First-principles data

Crystal	Symmetry	Functional	Remark	Result
PbNb$_{2}$Ti	P4$_{2}$/mmc, no. 131	hybrid DFT (HSE06)	-	density of states within about 0.2 eV of the Fermi energy 0.638 states/eV per atom; spin polarisation in the vicinity of the Fermi level -8.26 %; highest spin moment of any atom 1.011 μB
Au$_{3}$Mo	R$\bar{3}$m, no. 166	DFT (r2SCAN)	doubtful	density of states within about 0.2 eV of the Fermi energy 0.646 states/eV per atom